Simulation summary

* antifluorite magnesium silicide, substitutional zirconium on the magnesium site, 6.25% Zr: BEEF-vdW (remark: doubtful: the moment doesn't fit the electron count, so bands are partly filled on this k-mesh) net spin magnetic moment per cell 1.481 μ_B, largest single-site spin moment (m$_{max}$) 0.414 μ_B
* chalcopyrite silver indium sulfide, substitutional vanadium on the silver site, 25% V: TASK (remark: doubtful: the moment doesn't fit the electron count, so bands are partly filled on this k-mesh) net spin magnetic moment per cell 3.814 μ_B, largest single-site spin moment (m$_{max}$) 2.751 μ_B
* zinc bromide (ZnBr$_2$) (P4$_2$/nmc, tetragonal), substitutional gallium on the zinc site, 1 in 8: LDA (remark: doubtful) net spin magnetic moment per cell 0.002 μ_B, largest single-site spin moment (m$_{max}$) 0.000 μ_B
* ZnP$_2$O$_4$H$_4$ (Pmma, orthorhombic), neutral phosphorus interstitial, 44-atom cell: optB86b-vdW net spin magnetic moment per cell 1 μ_B, largest single-site spin moment (m$_{max}$) 0.372 μ_B
* chalcopyrite copper aluminum disulfide (I$\bar{4}$2d, tetragonal), substitutional cobalt on the aluminum site, 1 in 8: r2SCAN net spin magnetic moment per cell 2 μ_B, largest single-site spin moment (m$_{max}$) 2.183 μ_B
* rock-salt CaO (Fm-3m), Sc substituting for Ca, 12.5% Sc: r2SCAN (remark: doubtful) net spin magnetic moment per cell 0.195 μ_B, largest single-site spin moment (m$_{max}$) 0.060 μ_B
* Ca2Fe2Ge2N (C2/m), O substituting for N, 1 in 4: HSE06 net spin magnetic moment per cell 26.43 μ_B, largest single-site spin moment (m$_{max}$) 3.180 μ_B
* Ruddlesden-Popper strontium orthotitanate (I4/mmm, tetragonal), substitutional bismuth on the strontium site, 1 in 10: PBEsol (remark: doubtful) net spin magnetic moment per cell 0.123 μ_B, largest single-site spin moment (m$_{max}$) 0.023 μ_B
* Mg$_5$NiO$_6$ (C2/m, monoclinic), neutral vacancy on the oxygen sublattice (site 1 of 2), 36-atom cell: optPBE-vdW net spin magnetic moment per cell 5.999 μ_B, largest single-site spin moment (m$_{max}$) 1.539 μ_B
* Cu$_2$SnCl$_6$ (R3, rhombohedral), substitutional cadmium on the copper site (site 2 of 2), 1 in 8: r2SCAN+rVV10 net spin magnetic moment per cell 1 μ_B, largest single-site spin moment (m$_{max}$) 0.217 μ_B
* monoclinic hafnia (P2$_1$/c, monoclinic), substitutional yttrium on the hafnium site, 12.5% Y: PBE0 (remark: doubtful) net spin magnetic moment per cell 0.500 μ_B, largest single-site spin moment (m$_{max}$) 0.143 μ_B
* MgCdHgS3 (Cm), neutral Hg vacancy (site 2 of 2), 24-atom cell: PBEsol+SOC (remark: doubtful: the moment doesn't fit the electron count, so bands are partly filled on this k-mesh) net spin magnetic moment per cell 1.48 μ_B, largest single-site spin moment (m$_{max}$) 0.265 μ_B, largest magnitude of the atomic orbital moment μ$_L$ 0.010 μ_B
* Ca$_2$RuAgO$_6$ (R3, rhombohedral), neutral vacancy on the ruthenium sublattice, 40-atom cell: PBEsol (remark: doubtful: the moment doesn't fit the electron count, so bands are partly filled on this k-mesh) net spin magnetic moment per cell 1.49 μ_B, largest single-site spin moment (m$_{max}$) 0.237 μ_B
* ordered InCl$_{0.25}$I$_{0.75}$ (Cmmm, orthorhombic), substitutional zinc on the indium site (next to 1 Cl and 5 I), 1 in 16: DD-r2SCANH net spin magnetic moment per cell 1 μ_B, largest single-site spin moment (m$_{max}$) 0.429 μ_B
* Hg2Zn2Se3Te (R3m), Sb substituting for Te, 1 in 4: r2SCAN (remark: doubtful: the moment doesn't fit the electron count, so bands are partly filled on this k-mesh) net spin magnetic moment per cell 0.630 μ_B, largest single-site spin moment (m$_{max}$) 0.142 μ_B
* Mg$_2$In$_3$GaO$_8$ (R$\bar{3}$m, rhombohedral), substitutional lead on the indium site, 1 in 12: rVV10 (remark: doubtful: the moment doesn't fit the electron count, so bands are partly filled on this k-mesh) net spin magnetic moment per cell 0.511 μ_B, largest single-site spin moment (m$_{max}$) 0.104 μ_B